{"compound": "F2O6PtS2", "space_group": "P-3", "method": "r2SCAN+rVV10", "Pt local moment [μB]": 1.33, "O local moment [μB]": 0.05}
{"compound": "AgCr3O9", "space_group": "C2221", "method": "r2SCAN+U", "Ag local moment [μB]": -0.11}